Computed values

[HSE06] wurtzite gallium nitride, Cd–Li complex (Cd_Ga–Liᵢ), in its lowest form at each charge (remark: not checked against measurements): lowest eigenvalue of the elastic dipole tensor in charge state 0 (positive for lattice expansion) = 14.8 eV, intermediate eigenvalue of the elastic dipole tensor in charge state 0 (positive for lattice expansion) = 15.6 eV, maximum eigenvalue of the elastic dipole tensor Pij for q = 0 (positive = expansive) = 16.2 eV
[DD-r2SCAN] wurtzite aluminum nitride (space group P6₃mc), C–S complex (C_N–S_N), in its lowest form at each charge (remark: the pair may not be bound; not checked against measurements): min eig(Pij), elastic dipole tensor, q = +2, EF − E_VBM = 0 (positive for expansion) = 4.7 eV, P2 (principal elastic dipole components ordered P1 ≤ P2 ≤ P3, positive = expansive), q = +2, EF = E_VBM = 18.7 eV, maximum eigenvalue of the elastic dipole tensor Pij for q = +2 and EF = E_VBM (positive = expansive) = 32.4 eV
[DD-r2SCAN] 4H-SiC (space group P63mc), Be on Si's site next to N on C's site, in its lowest form at each charge (remark: not checked against measurements): lowest eigenvalue of the elastic dipole tensor in charge state 0 (positive for lattice expansion) = -7.8 eV, intermediate eigenvalue of the elastic dipole tensor in charge state 0 (positive for lattice expansion) = -3.9 eV, maximum eigenvalue of the elastic dipole tensor Pij for q = 0 (positive = expansive) = -2.9 eV
[DD-r2SCAN] periclase (magnesium oxide), B–Ti complex (B_Mg–Ti_Mg), in its lowest form at each charge (remark: the supercell may bias an open shell's anisotropy; not checked against measurements): min eig(Pij), elastic dipole tensor, q = +2, EF − E_VBM = 0 (positive for expansion) = 3.2 eV, P2 (principal elastic dipole components ordered P1 ≤ P2 ≤ P3, positive = expansive), q = +2, EF = E_VBM = 4.5 eV, maximum eigenvalue of the elastic dipole tensor Pij for q = +2 and EF = E_VBM (positive = expansive) = 10.6 eV
[r²SCAN] β-gallium oxide, Li–Zn complex (Li_Ga–Zn_Ga), in its lowest form at each charge (remark: not checked against measurements): min eig(Pij), elastic dipole tensor, q = -1, EF − E_VBM = 0 (positive for expansion) = 1.1 eV, P2 (principal elastic dipole components ordered P1 ≤ P2 ≤ P3, positive = expansive), q = -1, EF = E_VBM = 5.7 eV, maximum eigenvalue of the elastic dipole tensor Pij for q = -1 and EF = E_VBM (positive = expansive) = 13.6 eV
[HSE06] BN (space group F-43m), Be on B's site next to S on N's site, in its lowest form at each charge (remark: not checked against measurements): lowest eigenvalue of the elastic dipole tensor in charge state 0 (positive for lattice expansion) = 25.0 eV, intermediate eigenvalue of the elastic dipole tensor in charge state 0 (positive for lattice expansion) = 29.5 eV, maximum eigenvalue of the elastic dipole tensor Pij for q = 0 (positive = expansive) = 29.5 eV
[HSE06] zinc-blende boron arsenide, As–Si complex (As_B–Si_B), in its lowest form at each charge (remark: the pair may not be bound; not checked against measurements): min eig(Pij), elastic dipole tensor, q = +1, EF − E_VBM = 0 (positive for expansion) = 24.2 eV, P2 (principal elastic dipole components ordered P1 ≤ P2 ≤ P3, positive = expansive), q = +1, EF = E_VBM = 26.9 eV, maximum eigenvalue of the elastic dipole tensor Pij for q = +1 and EF = E_VBM (positive = expansive) = 35.0 eV
[HSE06] baddeleyite-type hafnium oxide, Sc–vacancy complex (Sc_Hf–V_O), in its lowest form at each charge (remark: the supercell may bias an open shell's anisotropy; not checked against measurements): lowest eigenvalue of the elastic dipole tensor in charge state 0 (positive for lattice expansion) = -4.3 eV, intermediate eigenvalue of the elastic dipole tensor in charge state 0 (positive for lattice expansion) = -2.4 eV, maximum eigenvalue of the elastic dipole tensor Pij for q = 0 (positive = expansive) = -0.4 eV
[r²SCAN] monoclinic zirconia, N–Sc complex (N_O–Sc_Zr), in its lowest form at each charge (remark: the spin is unsure; not checked against measurements): min eig(Pij), elastic dipole tensor, q = +2, EF − E_VBM = 0 (positive for expansion) = -4.2 eV, P2 (principal elastic dipole components ordered P1 ≤ P2 ≤ P3, positive = expansive), q = +2, EF = E_VBM = -0.3 eV, maximum eigenvalue of the elastic dipole tensor Pij for q = +2 and EF = E_VBM (positive = expansive) = 8.5 eV
[r²SCAN] ordered Hf₀.₅Zr₀.₅O₂ (space group Pc), Ta–H complex (Ta_Hf–Hᵢ), an ordered alloy, in its lowest form at each charge (remark: not checked against measurements): min eig(Pij), elastic dipole tensor, q = -2, EF − E_VBM = 0 (positive for expansion) = -0.6 eV, P2 (principal elastic dipole components ordered P1 ≤ P2 ≤ P3, positive = expansive), q = -2, EF = E_VBM = 4.7 eV, maximum eigenvalue of the elastic dipole tensor Pij for q = -2 and EF = E_VBM (positive = expansive) = 15.2 eV
[r²SCAN] θ-alumina, Be interstitial, in the lowest form on its migration path (remark: a rival form or path lies close; not checked against measurements): min eig(Pij), elastic dipole tensor, q = +2, EF − E_VBM = 0 (positive for expansion) = -0.4 eV, P2 (principal elastic dipole components ordered P1 ≤ P2 ≤ P3, positive = expansive), q = +2, EF = E_VBM = 6.0 eV, maximum eigenvalue of the elastic dipole tensor Pij for q = +2 and EF = E_VBM (positive = expansive) = 13.0 eV
[HSE06] calcium fluoride (CaF₂) (space group Fm3̄m), N interstitial, in the lowest form on its migration path (remark: the supercell may bias an open shell's anisotropy; not checked against measurements): min eig(Pij), elastic dipole tensor, q = +1, EF − E_VBM = 0 (positive for expansion) = 4.1 eV, P2 (principal elastic dipole components ordered P1 ≤ P2 ≤ P3, positive = expansive), q = +1, EF = E_VBM = 8.6 eV, maximum eigenvalue of the elastic dipole tensor Pij for q = +1 and EF = E_VBM (positive = expansive) = 8.6 eV
[HSE06] bixbyite In2O3 (space group Ia-3), Mo on In's site next to Zn on In's site, in its lowest form at each charge (remark: the supercell may bias an open shell's anisotropy; not checked against measurements): min eig(Pij), elastic dipole tensor, q = +1, EF − E_VBM = 0 (positive for expansion) = -7.7 eV, P2 (principal elastic dipole components ordered P1 ≤ P2 ≤ P3, positive = expansive), q = +1, EF = E_VBM = -5.9 eV, maximum eigenvalue of the elastic dipole tensor Pij for q = +1 and EF = E_VBM (positive = expansive) = -4.8 eV
[DD-r2SCAN] diamond cubic silicon, Bi–Te complex (Bi_Si–Te_Si), in its lowest form at each charge (remark: the pair may not be bound): min eig(Pij), elastic dipole tensor, q = +3, EF − E_VBM = 0 (positive for expansion) = 16.7 eV, P2 (principal elastic dipole components ordered P1 ≤ P2 ≤ P3, positive = expansive), q = +3, EF = E_VBM = 18.8 eV, maximum eigenvalue of the elastic dipole tensor Pij for q = +3 and EF = E_VBM (positive = expansive) = 18.8 eV
[HSE06] rhombohedral LaAlO3 (space group R-3c), Hf on Al's site next to interstitial H, in its lowest form at each charge (remark: rough, as the host's stress is far from linear; not checked against measurements): lowest eigenvalue of the elastic dipole tensor in charge state 0 (positive for lattice expansion) = 13.2 eV, intermediate eigenvalue of the elastic dipole tensor in charge state 0 (positive for lattice expansion) = 25.5 eV, maximum eigenvalue of the elastic dipole tensor Pij for q = 0 (positive = expansive) = 37.6 eV
[HSE06] rutile GeO2 (space group P42/mnm), W on Ge's site next to a vacancy of Ge, in the lowest form on its migration path (remark: not checked against measurements): min eig(Pij), elastic dipole tensor, q = -2, EF − E_VBM = 0 (positive for expansion) = 7.2 eV, P2 (principal elastic dipole components ordered P1 ≤ P2 ≤ P3, positive = expansive), q = -2, EF = E_VBM = 19.3 eV, maximum eigenvalue of the elastic dipole tensor Pij for q = -2 and EF = E_VBM (positive = expansive) = 19.3 eV
[HSE06] zinc-blende ZnS (space group F-43m), interstitial Ni, in the lowest form on its migration path (remark: not checked against measurements): lowest eigenvalue of the elastic dipole tensor in charge state 0 (positive for lattice expansion) = 2.4 eV, intermediate eigenvalue of the elastic dipole tensor in charge state 0 (positive for lattice expansion) = 2.4 eV, maximum eigenvalue of the elastic dipole tensor Pij for q = 0 (positive = expansive) = 4.5 eV
[DD-r2SCAN] β-silicon nitride, B–Ti complex (B_Si–Ti_Si), in its lowest form at each charge (remark: not checked against measurements): min eig(Pij), elastic dipole tensor, q = -1, EF − E_VBM = 0 (positive for expansion) = -5.3 eV, P2 (principal elastic dipole components ordered P1 ≤ P2 ≤ P3, positive = expansive), q = -1, EF = E_VBM = 1.4 eV, maximum eigenvalue of the elastic dipole tensor Pij for q = -1 and EF = E_VBM (positive = expansive) = 3.1 eV
[DD-r2SCAN] rutile tin dioxide, Sn-site Pd, in its lowest form at each charge (remark: the supercell may bias an open shell's anisotropy; not checked against measurements): min eig(Pij), elastic dipole tensor, q = +1, EF − E_VBM = 0 (positive for expansion) = -8.4 eV, P2 (principal elastic dipole components ordered P1 ≤ P2 ≤ P3, positive = expansive), q = +1, EF = E_VBM = -3.4 eV, maximum eigenvalue of the elastic dipole tensor Pij for q = +1 and EF = E_VBM (positive = expansive) = -2.1 eV
[r²SCAN] zinc-blende GaP (space group F-43m), Sn on P's site, in its lowest form at each charge (remark: not checked against measurements): lowest eigenvalue of the elastic dipole tensor in charge state 0 (positive for lattice expansion) = 4.3 eV, intermediate eigenvalue of the elastic dipole tensor in charge state 0 (positive for lattice expansion) = 10.6 eV, maximum eigenvalue of the elastic dipole tensor Pij for q = 0 (positive = expansive) = 10.6 eV
[HSE06] cubic yttrium oxide (space group Ia3̄), Ge–vacancy complex (Ge_Y–V_O), in its lowest form at each charge (remark: not checked against measurements): min eig(Pij), elastic dipole tensor, q = -1, EF − E_VBM = 0 (positive for expansion) = -2.1 eV, P2 (principal elastic dipole components ordered P1 ≤ P2 ≤ P3, positive = expansive), q = -1, EF = E_VBM = -0.1 eV, maximum eigenvalue of the elastic dipole tensor Pij for q = -1 and EF = E_VBM (positive = expansive) = 9.5 eV
[HSE06] bromellite (beryllium oxide), Ca–vacancy complex (Ca_Be–V_Be), in the lowest form on its migration path (remark: a rival form or path lies close; not checked against measurements): min eig(Pij), elastic dipole tensor, q = -2, EF − E_VBM = 0 (positive for expansion) = 16.6 eV, P2 (principal elastic dipole components ordered P1 ≤ P2 ≤ P3, positive = expansive), q = -2, EF = E_VBM = 31.2 eV, maximum eigenvalue of the elastic dipole tensor Pij for q = -2 and EF = E_VBM (positive = expansive) = 37.7 eV
[r²SCAN] CuAu-I ordered In₀.₅Ga₀.₅As, Ga-site Hf, an ordered alloy, in its lowest form at each charge (remark: not checked against measurements): min eig(Pij), elastic dipole tensor, q = +1, EF − E_VBM = 0 (positive for expansion) = 2.5 eV, P2 (principal elastic dipole components ordered P1 ≤ P2 ≤ P3, positive = expansive), q = +1, EF = E_VBM = 6.5 eV, maximum eigenvalue of the elastic dipole tensor Pij for q = +1 and EF = E_VBM (positive = expansive) = 6.5 eV
[HSE06] germanium-I, Bi–P complex (Bi_Ge–P_Ge), in its lowest form at each charge: lowest eigenvalue of the elastic dipole tensor in charge state 0 (positive for lattice expansion) = 2.6 eV, intermediate eigenvalue of the elastic dipole tensor in charge state 0 (positive for lattice expansion) = 2.6 eV, maximum eigenvalue of the elastic dipole tensor Pij for q = 0 (positive = expansive) = 9.8 eV